DFT results

Ti2CN [R-3m] by DFT-r2SCAN => resistivity rise at 300 K 0.50 % per K, resistivity at 77 K 0.59 μΩ cm, resistivity of 8nm wire along best of three axes at 300 K 24 μΩ cm, current weighted mean free path at 300 K 7.0 nm, Drude lifetime at 300 K 9.4 fs, electronic thermal conductivity by Wiedemann Franz at 300 K 56 W/(m K)
NiAs-type AuSn by PBEsol with spin–orbit coupling => resistivity rise at 300 K 0.34 % per K, resistivity at 77 K 2.7 μΩ cm, resistivity of 8nm wire along best of three axes at 300 K 24 μΩ cm, current weighted mean free path at 300 K 9.8 nm, Drude lifetime at 300 K 8.2 fs, electronic thermal conductivity by Wiedemann Franz at 300 K 61 W/(m K)
NbAu2 [P6/mmm] by PBEsol with spin–orbit coupling => resistivity rise at 300 K 0.36 % per K, resistivity at 77 K 2.1 μΩ cm, resistivity of 8nm wire along best of three axes at 300 K 9.8 μΩ cm, current weighted mean free path at 300 K 12 nm, Drude lifetime at 300 K 16 fs, electronic thermal conductivity by Wiedemann Franz at 300 K 53 W/(m K)
W2CoB2 [Immm] by DFT-r2SCAN => resistivity rise at 300 K 0.42 % per K, resistivity at 77 K 1.8 μΩ cm, resistivity of 8nm wire along best of three axes at 300 K 22 μΩ cm, current weighted mean free path at 300 K 6.3 nm, Drude lifetime at 300 K 14 fs, electronic thermal conductivity by Wiedemann Franz at 300 K 41 W/(m K)
CaZnSi [P63/mmc] by DFT-r2SCAN => resistivity rise at 300 K 0.37 % per K, resistivity at 77 K 11 μΩ cm, resistivity of 8nm wire along best of three axes at 300 K 180 μΩ cm, current weighted mean free path at 300 K 18 nm, Drude lifetime at 300 K 27 fs, electronic thermal conductivity by Wiedemann Franz at 300 K 9.2 W/(m K)
osbornite (titanium nitride) by DFT-r2SCAN => resistivity rise at 300 K 0.43 % per K, resistivity at 77 K 1.2 μΩ cm, resistivity of 8nm wire along best of three axes at 300 K 21 μΩ cm, current weighted mean free path at 300 K 3.8 nm, Drude lifetime at 300 K 4.8 fs, electronic thermal conductivity by Wiedemann Franz at 300 K 44 W/(m K)
Ti3C2N [Immm] by DFT-r2SCAN => resistivity rise at 300 K 0.52 % per K, resistivity at 77 K 0.57 μΩ cm, resistivity of 8nm wire along best of three axes at 300 K 19 μΩ cm, current weighted mean free path at 300 K 9.1 nm, Drude lifetime at 300 K 13 fs, electronic thermal conductivity by Wiedemann Franz at 300 K 55 W/(m K)
Pr2InGe2 [P4/mbm] by DFT-r2SCAN => resistivity rise at 300 K 0.35 % per K, resistivity at 77 K 10 μΩ cm, resistivity of 8nm wire along best of three axes at 300 K 47 μΩ cm, current weighted mean free path at 300 K 4.6 nm, Drude lifetime at 300 K 8.0 fs, electronic thermal conductivity by Wiedemann Franz at 300 K 14 W/(m K)
WP2 [C2/m] by DFT-r2SCAN => resistivity rise at 300 K 0.40 % per K, resistivity at 77 K 5.2 μΩ cm, resistivity of 8nm wire along best of three axes at 300 K 40 μΩ cm, current weighted mean free path at 300 K 5.7 nm, Drude lifetime at 300 K 12 fs, electronic thermal conductivity by Wiedemann Franz at 300 K 15 W/(m K)
ThPd2Si2 [I4/mmm] by DFT-r2SCAN => resistivity rise at 300 K 0.36 % per K, resistivity at 77 K 3.1 μΩ cm, resistivity of 8nm wire along best of three axes at 300 K 21 μΩ cm, current weighted mean free path at 300 K 7.8 nm, Drude lifetime at 300 K 11 fs, electronic thermal conductivity by Wiedemann Franz at 300 K 41 W/(m K)
Ta4NiP [P4/mcc] by PBEsol with spin–orbit coupling => resistivity rise at 300 K 0.37 % per K, resistivity at 77 K 13 μΩ cm, resistivity of 8nm wire along best of three axes at 300 K 66 μΩ cm, current weighted mean free path at 300 K 2.4 nm, Drude lifetime at 300 K 7.6 fs, electronic thermal conductivity by Wiedemann Franz at 300 K 9.2 W/(m K)
Ca2IrSi [R3m] by PBEsol with spin–orbit coupling => resistivity rise at 300 K 0.35 % per K, resistivity at 77 K 8.3 μΩ cm, resistivity of 8nm wire along best of three axes at 300 K 47 μΩ cm, current weighted mean free path at 300 K 4.3 nm, Drude lifetime at 300 K 7.7 fs, electronic thermal conductivity by Wiedemann Franz at 300 K 17 W/(m K)
Sr5Rh14B10 [Fmmm] by DFT-PBEsol => resistivity rise at 300 K 0.42 % per K, resistivity at 77 K 2.6 μΩ cm, resistivity of 8nm wire along best of three axes at 300 K 43 μΩ cm, current weighted mean free path at 300 K 20 nm, Drude lifetime at 300 K 37 fs, electronic thermal conductivity by Wiedemann Franz at 300 K 32 W/(m K)
Hf4BiAsP2 [P-6m2] by PBEsol with spin–orbit coupling => resistivity rise at 300 K 0.37 % per K, resistivity at 77 K 7.2 μΩ cm, resistivity of 8nm wire along best of three axes at 300 K 78 μΩ cm, current weighted mean free path at 300 K 15 nm, Drude lifetime at 300 K 27 fs, electronic thermal conductivity by Wiedemann Franz at 300 K 17 W/(m K)
CaIn5O8 [F-43m] by DFT-r2SCAN => resistivity rise at 300 K 0.38 % per K, resistivity at 77 K 21 μΩ cm, resistivity of 8nm wire along best of three axes at 300 K 190 μΩ cm, current weighted mean free path at 300 K 3.1 nm, Drude lifetime at 300 K 4.3 fs, electronic thermal conductivity by Wiedemann Franz at 300 K 4.5 W/(m K)
LaIn2Ge [P4mm] by DFT-r2SCAN => resistivity rise at 300 K 0.35 % per K, resistivity at 77 K 5.9 μΩ cm, resistivity of 8nm wire along best of three axes at 300 K 37 μΩ cm, current weighted mean free path at 300 K 8.8 nm, Drude lifetime at 300 K 12 fs, electronic thermal conductivity by Wiedemann Franz at 300 K 25 W/(m K)
LaNiSi2 [Cmcm] by DFT-r2SCAN => resistivity rise at 300 K 0.38 % per K, resistivity at 77 K 2.9 μΩ cm, resistivity of 8nm wire along best of three axes at 300 K 31 μΩ cm, current weighted mean free path at 300 K 7.0 nm, Drude lifetime at 300 K 11 fs, electronic thermal conductivity by Wiedemann Franz at 300 K 31 W/(m K)
NdPdAs [P63/mmc] by DFT-r2SCAN => resistivity rise at 300 K 0.35 % per K, resistivity at 77 K 18 μΩ cm, resistivity of 8nm wire along best of three axes at 300 K 120 μΩ cm, current weighted mean free path at 300 K 9.9 nm, Drude lifetime at 300 K 14 fs, electronic thermal conductivity by Wiedemann Franz at 300 K 8.2 W/(m K)
CaGaGe [P63/mmc] by DFT-r2SCAN => resistivity rise at 300 K 0.35 % per K, resistivity at 77 K 22 μΩ cm, resistivity of 8nm wire along best of three axes at 300 K 99 μΩ cm, current weighted mean free path at 300 K 6.4 nm, Drude lifetime at 300 K 8.8 fs, electronic thermal conductivity by Wiedemann Franz at 300 K 6.6 W/(m K)
CrB-type HfNi by DFT-r2SCAN => resistivity rise at 300 K 0.35 % per K, resistivity at 77 K 4.9 μΩ cm, resistivity of 8nm wire along best of three axes at 300 K 31 μΩ cm, current weighted mean free path at 300 K 6.5 nm, Drude lifetime at 300 K 12 fs, electronic thermal conductivity by Wiedemann Franz at 300 K 28 W/(m K)
LaCoSi3 [I4mm] by DFT-r2SCAN => resistivity rise at 300 K 0.40 % per K, resistivity at 77 K 2.8 μΩ cm, resistivity of 8nm wire along best of three axes at 300 K 44 μΩ cm, current weighted mean free path at 300 K 7.0 nm, Drude lifetime at 300 K 12 fs, electronic thermal conductivity by Wiedemann Franz at 300 K 26 W/(m K)
La3Te2S [P-3m1] by PBEsol with spin–orbit coupling => resistivity rise at 300 K 0.35 % per K, resistivity at 77 K 7.0 μΩ cm, resistivity of 8nm wire along best of three axes at 300 K 51 μΩ cm, current weighted mean free path at 300 K 5.4 nm, Drude lifetime at 300 K 9.9 fs, electronic thermal conductivity by Wiedemann Franz at 300 K 21 W/(m K)
B2 ScIr by PBEsol with spin–orbit coupling => resistivity rise at 300 K 0.37 % per K, resistivity at 77 K 0.82 μΩ cm, resistivity of 8nm wire along best of three axes at 300 K 34 μΩ cm, current weighted mean free path at 300 K 78 nm, Drude lifetime at 300 K 110 fs, electronic thermal conductivity by Wiedemann Franz at 300 K 150 W/(m K)
ThRh [Cmcm] by PBEsol with spin–orbit coupling => resistivity rise at 300 K 0.34 % per K, resistivity at 77 K 3.4 μΩ cm, resistivity of 8nm wire along best of three axes at 300 K 23 μΩ cm, current weighted mean free path at 300 K 8.1 nm, Drude lifetime at 300 K 12 fs, electronic thermal conductivity by Wiedemann Franz at 300 K 45 W/(m K)